First-principles data

Crystal	System	Functional	Remark	Result
CHCCHCHO* → CHCHCCH* + O* on Pt(111)	-	harmonic transition-state theory on r2SCAN+rVV10//rev-vdW-DF2	the same calculation in rev-vdW-DF2 missed its lab check on barriers	base-10 logarithm of the forward reaction rate constant in s⁻¹ at 200 °C -5.4; base-10 logarithm of the forward reaction rate constant in s⁻¹ at 300 °C -2.3; base-10 logarithm of the forward reaction rate constant in s⁻¹ at 400 °C 0.0; common logarithm of the rate constant of the back reaction in s⁻¹ per site, at 300 °C and unit coverages 0.8
reaction HMe-amd* → Me-amd* + H* on Al/Cu-terminated θ-CuAl2(101)	HMe-amd: N,N'-dimethylacetamidine, Me-amd: N,N'-dimethylacetamidinate	harmonic transition-state theory on RPBE//rev-vdW-DF2	-	base-10 logarithm of the forward reaction rate constant in s⁻¹ at 200 °C 3.3; base-10 logarithm of the forward reaction rate constant in s⁻¹ at 300 °C 4.8; base-10 logarithm of the forward reaction rate constant in s⁻¹ at 400 °C 5.9; common logarithm of the rate constant of the back reaction in s⁻¹ per site, at 300 °C and unit coverages 1.6; log10 of the reaction probability per incident gas molecule at 300 °C -9.2
MoI₄* + H* → MoI₃* + HI* at the Si-terminated (110) facet of Mo₃Si with 14.8 H per nm² already preadsorbed	cell cross-section 1.35 nm^2	harmonic transition-state theory on r2SCAN+rVV10//rev-vdW-DF2	the same calculation in rev-vdW-DF2 missed its lab check on clean surfaces' barriers; the layer rearranges into a higher form than its reference, and a lower one may exist; an adsorbed state may be short-lived; the barrier may be far too high, as the path may not begin at the reactant's lowest pose; only an estimate, as no saddle converged; may be too fast, as any rise to the separated fragments isn't counted	log10(k_f/s⁻¹) at 200 °C, per site at unit coverages -13.5; log10(k_f/s⁻¹) at 300 °C, per site at unit coverages -8.7; log10(k_f/s⁻¹) at 400 °C, per site at unit coverages -5.3
reaction NiCp2* → Ni(cyclo[CCHCHCHCH])(Cp)* + H* on Ni/Si-terminated NiSi(010) (axes b < a < c)	-	harmonic transition-state theory on rev-vdW-DF2	this method missed its lab check on barriers	base-10 logarithm of the forward reaction rate constant in s⁻¹ at 200 °C 5.3; base-10 logarithm of the forward reaction rate constant in s⁻¹ at 300 °C 6.7; base-10 logarithm of the forward reaction rate constant in s⁻¹ at 400 °C 7.7; log10 of the reaction probability per incident gas molecule at 300 °C 0.0
reaction TiCpCl3* + SiCl3* → TiCpCl2* + SiCl4* on Si-terminated C49-TiSi2(021) (axes a < c < b)	-	harmonic transition-state theory on r2SCAN+rVV10//rev-vdW-DF2	the same calculation in rev-vdW-DF2 missed its lab check on barriers; an adsorbed state has a lower form, perhaps behind a barrier; a lower path, on which other bonds change too, may exist	log10(k_f/s⁻¹) at 200 °C, per site at unit coverages -8.6; log10(k_f/s⁻¹) at 300 °C, per site at unit coverages -5.0; log10(k_f/s⁻¹) at 400 °C, per site at unit coverages -2.5
Zr(CH₃)F₃* → ZrF₃* + CH₃* on D0₂₃ ZrAl₃(110) (Al-terminated)	-	harmonic transition-state theory on optB88-vdW//rev-vdW-DF2	the same calculation in rev-vdW-DF2 missed its lab check on barriers	base-10 logarithm of the forward reaction rate constant in s⁻¹ at 200 °C 3.1; base-10 logarithm of the forward reaction rate constant in s⁻¹ at 300 °C 5.0; base-10 logarithm of the forward reaction rate constant in s⁻¹ at 400 °C 6.3; common logarithm of the rate constant of the back reaction in s⁻¹ per site, at 300 °C and unit coverages 8.5
Ru(acac)3* -> Ru(acac)2* + acac* on Ru(10-15), NH precoverage 5.9 per nm²	1.69 nm² cell, acac: acetylacetonate	harmonic transition-state theory on optB88-vdW//rev-vdW-DF2	the same calculation in rev-vdW-DF2 missed its lab check on clean surfaces' barriers; the layer rearranges into a higher form than its reference, and a lower one may exist; the search may have missed a lower arrangement of the layer; may be too fast, as any rise to the separated fragments isn't counted	base-10 logarithm of the forward reaction rate constant in s⁻¹ at 200 °C 9.5; base-10 logarithm of the forward reaction rate constant in s⁻¹ at 300 °C 10.1; base-10 logarithm of the forward reaction rate constant in s⁻¹ at 400 °C 10.6; log10 of the reactive uptake coefficient at 300 °C, excluding site blocking by the layer 0.0
elementary step SiHI₂* → SiHI* + I* on RuSi(110) (CsCl structure, Ru/Si termination) precovered with 14.4 Si nm⁻²	cell cross-section 0.97 nm^2	harmonic transition-state theory on rev-vdW-DF2	this method missed its lab check on clean surfaces' barriers	base-10 logarithm of the forward reaction rate constant in s⁻¹ at 200 °C 9.6; base-10 logarithm of the forward reaction rate constant in s⁻¹ at 300 °C 10.1; base-10 logarithm of the forward reaction rate constant in s⁻¹ at 400 °C 10.5
reaction Hf(MeCp)* → Hf(cyclo[C(CH2)CHCHCHCH])* + H* on Si-terminated HfSi(210) (axes b < c < a)	-	harmonic transition-state theory on r2SCAN+rVV10//rev-vdW-DF2	the same calculation in rev-vdW-DF2 missed its lab check on barriers; the barrier may be too low, as DFT didn't follow the whole path	base-10 logarithm of the forward reaction rate constant in s⁻¹ at 200 °C 5.8; base-10 logarithm of the forward reaction rate constant in s⁻¹ at 300 °C 6.9; base-10 logarithm of the forward reaction rate constant in s⁻¹ at 400 °C 7.7; common logarithm of the rate constant of the back reaction in s⁻¹ per site, at 300 °C and unit coverages 6.8
reaction Al(hfac)(CH3)2* → Al(hfac)(CH3)* + CH3* on Rh(111)	hfac: hexafluoroacetylacetonate	harmonic transition-state theory on RPBE//rev-vdW-DF2	a bond is so stretched that an adsorbate may be little more than its pieces; the reactant is unbound in this method, so this means little	base-10 logarithm of the forward reaction rate constant in s⁻¹ at 200 °C 12.4; base-10 logarithm of the forward reaction rate constant in s⁻¹ at 300 °C 12.5; base-10 logarithm of the forward reaction rate constant in s⁻¹ at 400 °C 12.6
adsorbed CH₃CH₂OH → adsorbed CH₃CHOH + adsorbed H on Ir(111) bearing 2.5 Me-amd ligands per nm²	1.61 nm² cell, Me-amd: N,N'-dimethylacetamidinate	harmonic transition-state theory on RPBE//rev-vdW-DF2	-	base-10 logarithm of the forward reaction rate constant in s⁻¹ at 200 °C 0.6; base-10 logarithm of the forward reaction rate constant in s⁻¹ at 300 °C 2.7; base-10 logarithm of the forward reaction rate constant in s⁻¹ at 400 °C 4.2; common logarithm of the rate constant of the back reaction in s⁻¹ per site, at 300 °C and unit coverages 7.4
the reaction HCl* → Cl* + H* on Si-terminated CoSi2(111) precovered with 9.9 Cl per nm²	1.12 nm² cell	harmonic transition-state theory on rev-vdW-DF2	this method missed its lab check on clean surfaces' barriers; the surface itself rearranges; the layer rearranges into a lower form than its reference; the layer has a lower arrangement that the search missed; counts from the reactant's rearranged layer; may include a further rebuilding of the surface	base-10 logarithm of the forward reaction rate constant in s⁻¹ at 200 °C 0.5; base-10 logarithm of the forward reaction rate constant in s⁻¹ at 300 °C 2.3; base-10 logarithm of the forward reaction rate constant in s⁻¹ at 400 °C 3.7
step AlH₃I* + Cu* -> AlH₂I* + CuH* over Al/Cu-terminated η2-CuAl(001), axes b < c < a	-	harmonic transition-state theory on RPBE//rev-vdW-DF2	the saddle is only one stage's, and another may be higher; DFT didn't follow the whole path	log10(k_f/s⁻¹) at 200 °C, per site at unit coverages 6.5; log10(k_f/s⁻¹) at 300 °C, per site at unit coverages 7.7; log10(k_f/s⁻¹) at 400 °C, per site at unit coverages 8.6; common logarithm of the rate constant of the back reaction in s⁻¹ per site, at 300 °C and unit coverages 4.5
SiClF₂(ads) → SiF₂(ads) + Cl(ads) on Ti₅Si₃(0001) with mixed Si/Ti termination	-	harmonic transition-state theory on rev-vdW-DF2	this method missed its lab check on barriers; the program warned about an electronic state	base-10 logarithm of the forward reaction rate constant in s⁻¹ at 200 °C 4.3; base-10 logarithm of the forward reaction rate constant in s⁻¹ at 300 °C 5.8; base-10 logarithm of the forward reaction rate constant in s⁻¹ at 400 °C 6.8; common logarithm of the rate constant of the back reaction in s⁻¹ per site, at 300 °C and unit coverages -5.1
reaction TiCl4* → TiCl3* + Cl* on Al-terminated γ-TiAl(110) precovered with 8.8 H per nm²	cell cross-section 1.37 nm^2	harmonic transition-state theory on rev-vdW-DF2	this method missed its lab check on clean surfaces' barriers; may be too fast, as any rise to the separated fragments isn't counted	base-10 logarithm of the forward reaction rate constant in s⁻¹ at 200 °C 8.2; base-10 logarithm of the forward reaction rate constant in s⁻¹ at 300 °C 9.1; base-10 logarithm of the forward reaction rate constant in s⁻¹ at 400 °C 9.7; log10 of the reactive uptake coefficient at 300 °C, excluding site blocking by the layer 0.0
reaction Ni(tmeda)(C2H5)Cl* → Ni(tmeda)(C2H4)Cl* + H* on Al-terminated Ni2Al3(10-11)	tmeda: tetramethylethylenediamine	harmonic transition-state theory on RPBE//rev-vdW-DF2	a bond is so stretched that an adsorbate may be little more than its pieces; a pose with a barely broken bond is lower; further bonds break past the saddle	base-10 logarithm of the forward reaction rate constant in s⁻¹ at 200 °C -2.5; base-10 logarithm of the forward reaction rate constant in s⁻¹ at 300 °C 0.2; base-10 logarithm of the forward reaction rate constant in s⁻¹ at 400 °C 2.1
splitting of surface-bound CH₃CH₂OH into surface-bound CH₃CH₂O and H on the molybdenum (110) surface already carrying 2.3 cyclopentadienyl ligands per square nanometer	cell cross-section 1.75 nm^2	harmonic transition-state theory on rev-vdW-DF2	this method missed its lab check on clean surfaces' barriers	base-10 logarithm of the forward reaction rate constant in s⁻¹ at 200 °C 11.3; base-10 logarithm of the forward reaction rate constant in s⁻¹ at 300 °C 11.7; base-10 logarithm of the forward reaction rate constant in s⁻¹ at 400 °C 11.9; common logarithm of the rate constant of the back reaction in s⁻¹ per site, at 300 °C and unit coverages -2.8
H-loss step NH₃* → NH₂* + H* on the ScSi(010) slab (Sc/Si-terminated, bulk cell edges c < a < b)	-	harmonic transition-state theory on rev-vdW-DF2	this method missed its lab check on barriers	base-10 logarithm of the forward reaction rate constant in s⁻¹ at 200 °C 2.9; base-10 logarithm of the forward reaction rate constant in s⁻¹ at 300 °C 4.5; base-10 logarithm of the forward reaction rate constant in s⁻¹ at 400 °C 5.7; common logarithm of the rate constant of the back reaction in s⁻¹ per site, at 300 °C and unit coverages -1.9; log10 of the reaction probability per incident gas molecule at 300 °C -1.7
SiCl₃–Cl bond-breaking step SiCl₄* → SiCl₃* + Cl* on Si-terminated t-WSi₂(112) with 9.6 CO nm⁻² preadsorbed	cell cross-section 1.24 nm^2	harmonic transition-state theory on r2SCAN+rVV10//rev-vdW-DF2	the same calculation in rev-vdW-DF2 missed its lab check on clean surfaces' barriers; the surface itself rearranges; the layer rearranges into a lower form than its reference; the layer has a lower arrangement that the search missed; the barrier may be too high, as the path starts above the reactants' lowest state; counts from the reactant's rearranged layer; the top may be too high, as its layer is in a higher form than the reactant's; the search may have missed a lower arrangement of the layer; may include a further rebuilding of the surface; the layer is metastable; the barrier may be too low, as DFT didn't follow the whole path; may be too fast, as any rise to the separated fragments isn't counted	base-10 logarithm of the forward reaction rate constant in s⁻¹ at 200 °C -8.1; base-10 logarithm of the forward reaction rate constant in s⁻¹ at 300 °C -4.4; base-10 logarithm of the forward reaction rate constant in s⁻¹ at 400 °C -1.8
surface reaction Ta(CH₃)₂(NH)Cl* → Ta(CH₃)(NH)Cl* + CH₃* on the N termination of ε-phase TaN(10-11)	-	harmonic transition-state theory on optB88-vdW//rev-vdW-DF2	the same calculation in rev-vdW-DF2 missed its lab check on barriers	base-10 logarithm of the forward reaction rate constant in s⁻¹ at 200 °C 7.2; base-10 logarithm of the forward reaction rate constant in s⁻¹ at 300 °C 8.3; base-10 logarithm of the forward reaction rate constant in s⁻¹ at 400 °C 9.1; common logarithm of the rate constant of the back reaction in s⁻¹ per site, at 300 °C and unit coverages 1.7
reaction of adsorbed H₂ with adsorbed F to give adsorbed HF and adsorbed H on the (100) surface of HfN terminated by both Hf and N	-	harmonic transition-state theory on rev-vdW-DF2	this method missed its lab check on barriers; freeing the products takes more than this barrier; only an estimate, as no saddle converged; a reactant or product has no intact minimum	log10(k_f/s⁻¹) at 200 °C, per site at unit coverages -5.2; log10(k_f/s⁻¹) at 300 °C, per site at unit coverages -2.3; log10(k_f/s⁻¹) at 400 °C, per site at unit coverages -0.3
SiCl₃–H bond-breaking step SiHCl₃* → SiCl₃* + H* on Si-terminated t-MoSi₂(112) with 8.1 CO nm⁻² preadsorbed	cell cross-section 1.24 nm^2	harmonic transition-state theory on optB88-vdW//rev-vdW-DF2	the same calculation in rev-vdW-DF2 missed its lab check on clean surfaces' barriers; the surface itself rearranges; the layer rearranges into a lower form than its reference; an adsorbed state may be short-lived; the layer has a lower arrangement that the search missed; counts from the reactant's rearranged layer; the top may be too high, as its layer is in a higher form than the reactant's; may include a further rebuilding of the surface; only an estimate, as no saddle converged; may be too fast, as any rise to the separated fragments isn't counted	base-10 logarithm of the forward reaction rate constant in s⁻¹ at 200 °C 4.6; base-10 logarithm of the forward reaction rate constant in s⁻¹ at 300 °C 5.8; base-10 logarithm of the forward reaction rate constant in s⁻¹ at 400 °C 6.7
the reaction SiHCl3* → SiCl3* + H* on Cu(111)	-	harmonic transition-state theory on optB88-vdW//rev-vdW-DF2	the same calculation in rev-vdW-DF2 missed its lab check on barriers	base-10 logarithm of the forward reaction rate constant in s⁻¹ at 200 °C 8.9; base-10 logarithm of the forward reaction rate constant in s⁻¹ at 300 °C 9.5; base-10 logarithm of the forward reaction rate constant in s⁻¹ at 400 °C 10.0; common logarithm of the rate constant of the back reaction in s⁻¹ per site, at 300 °C and unit coverages 5.6; log10 of the reaction probability per incident gas molecule at 300 °C -2.4
reaction Al(N(CH3)2)3* → Al(N(CH3)2)2* + N(CH3)2* on Al-terminated RuAl(100) precovered with 1.9 Me-amd per nm²	1.61 nm² cell, Me-amd: N,N'-dimethylacetamidinate	harmonic transition-state theory on optB88-vdW//rev-vdW-DF2	the same calculation in rev-vdW-DF2 missed its lab check on clean surfaces' barriers; may be too fast, as any rise to the separated fragments isn't counted	base-10 logarithm of the forward reaction rate constant in s⁻¹ at 200 °C 4.8; base-10 logarithm of the forward reaction rate constant in s⁻¹ at 300 °C 6.3; base-10 logarithm of the forward reaction rate constant in s⁻¹ at 400 °C 7.3; log10 of the reactive uptake coefficient at 300 °C, excluding site blocking by the layer 0.0